formula  space group  system  method  remark  highest-frequency Γ mode without LO–TO splitting [1/cm]
RhTa  #123  lattice fixed to that of VRh  hybrid DFT (HSE06)  without LO-TO splitting  287
Al7Ir  #47  -  PET-OMAD-S (machine-learned potential)  without LO-TO splitting  411
Cu2TeCl6  R-3  -  HSE06+D3  without LO-TO splitting  285
AlPd2ScSr  #119  -  MACE-MPA-0 (machine-learned potential)  without LO-TO splitting  253
AlGa2N2As  #156  -  PET-MAD-S 1.6 (machine-learned potential)  without LO-TO splitting  693
MgBaAsCl  #129  -  DFT (r2SCAN)  without LO-TO splitting  287
Zn7CdSe2Te6  #25  (010) plane strained biaxially by +1.6%  DFT (PBEsol)  without LO-TO splitting  201
Lu3MgN  #221  -  PET-OMAD-S (machine-learned potential)  without LO-TO splitting  388
Be2Hg2SSe3  #156  lattice fixed to that of Cd2Be2SSe3  DFT (r2SCAN)  without LO-TO splitting  615
Na3Sr3AsSb2  P-62m  -  hybrid DFT (HSE06)  without LO-TO splitting  202
Cu2LiAu  #123  -  hybrid DFT (HSE06)  without LO-TO splitting  382
MgO2 (magnesium dioxide)  #205  -  DFT (LDA)  without LO-TO splitting  931